Within r²SCAN+rVV10, the reaction PH3(g) → PH2* + H* (dissociative adsorption) at the two atoms of one dimer (bare Si and bare Si) on clean Si(001)-2×1 at an in-plane strain of −1.5% (slab model with a 2.29 nm² lateral cell) is found to have a zero-point energy correction to the activation energy from the adsorbed state of -0.10 eV, a ΔE_ZPE of the TS with respect to the separated reactants of 0.00 eV, a zero-point energy correction to the adsorption energy before reaction of 0.10 eV and a ZPE contribution to the overall reaction energy, from the separated reactants to the product of 0.06 eV.

The reaction SiH3CH3(g) → SiH2CH3* + H* (dissociative adsorption; SiH2CH3 goes to the Ge atom and H to the Si atom) at the two atoms of one dimer (bare Si and bare Ge) on clean Si(001)-2×1 (2.36 nm² cell) was studied in r²SCAN+rVV10, where its zero-point energy correction to the activation energy from the adsorbed state equals -0.02 eV, its ΔE_ZPE of the TS with respect to the separated reactants equals 0.01 eV, its zero-point energy correction to the adsorption energy before reaction equals 0.03 eV and its ZPE contribution to the overall reaction energy, from the separated reactants to the product equals 0.04 eV.

Within r²SCAN+rVV10, the etch step (*O)2SiF2 + HF(g) → (*O)SiF3 + *OH (HF breaking the Si-O back bond) on amorphous SiO2 slab with an areal density of 4.1 OH per nm² (site with one Si atom initially bonded to two F (1.58, 1.58 Å) and two O (1.59, 1.61 Å), 1.45 nm² surface cell) (remark: one patch of a glass that a learned potential made; one site of one small amorphous model; the surface is metastable, as it has a lower form) is found to have a zero-point correction to the activation barrier from the adsorbed state of -0.08 eV, a ZPVE correction to the saddle-point energy relative to isolated reactants of 0.01 eV, a zero-point correction to the adsorption energy before reaction of 0.08 eV and a ZPE(product) − ZPE(separated reactants) of 0.08 eV.